Calculated properties

Q: What does RPBE on r²SCAN geometries give for vacancy-assisted In migration in Al3Sc in Pm-3m, no. 221 (on the Al sublattice, in a pair with one Al vacancy) (remark: the same calculation in r2SCAN missed its lab check)?
A: The Ea for diffusion at constant cv is 0.81 eV.